Simulation summary

transition-state theory on optB88-vdW//r²SCAN+rVV10 run on amorphous HfO2 with 6.7 OH per nm², H2O adsorbed on a full inhibitor layer of iodoethane (bound by EtI → C2H5* + I*; 1.7 per nm²), 1.19 nm² cell, gas at 10 Pa (remark: r2SCAN+rVV10 missed its lab check on layers' densities and losses; one patch of a glass that a learned potential made) finished: log10 of the equilibrium fractional coverage by the intact molecule at 250 °C, ignoring reactions = -5.5
transition-state theory on optB88-vdW//r²SCAN+rVV10 run on non-crystalline SiO2 with 4.1 surface OH groups per square nanometer, reaction O-H* + Ru(acac)3 → O-Ru(acac)2* + Hacac (Ru(acac)3 = tris(acetylacetonato)ruthenium) at a full inhibitor layer of bis(dimethylamino)dimethylsilane (bound by SiMe2(NMe2)2 + H* → SiC4H12N* + C2H7N; 2.1 per nm²), less one molecule per cell,, 1.45 nm² cell, gas at 10 Pa (remark: not checked against measurements; one patch of a glass that a learned potential made; the reference layer relaxed to a lower form; the slab has a lower form; with estimated vibrations) finished: lg(r_net / s⁻¹) per site, competing pathways excluded, T = 150 °C = -6.3, lg(r_net / s⁻¹) per site, competing pathways excluded, T = 250 °C = -2.3, lg(r_net / s⁻¹) per site, competing pathways excluded, T = 350 °C = -2.0